Computed values

Within r2SCAN+rVV10, ZrHfSe4 (C2/m) is found to have a mean atomic volume of 26.1 Å³ per atom.
SnMg6O8 (Fm-3m) was studied in r²SCAN, where its mean atomic volume equals 10.4 Å³ per atom.
A random alloy of Zn0.633Cr0.367Te (F-43m) was studied in r2SCAN+rVV10, where its mean atomic volume equals 28.7 Å³ per atom.
PtNb2Se6 (C2/m) was studied in r2SCAN+rVV10, where its mean atomic volume equals 22.2 Å³ per atom.
AlGa3N4 (Pm) was studied in r²SCAN, where its mean atomic volume equals 11.1 Å³ per atom.
A substitutionally disordered alloy of GaAlO3 (C2/m) was studied in r²SCAN, where its mean atomic volume equals 9.9 Å³ per atom.
A substitutionally disordered alloy of BeSe0.108S0.892 (F-43m) was studied in r²SCAN, where its mean atomic volume equals 14.7 Å³ per atom.
A substitutionally disordered alloy of Zr0.1Ti0.9S3 (P2_1/m) was studied in r2SCAN+rVV10, where its mean atomic volume equals 18.9 Å³ per atom.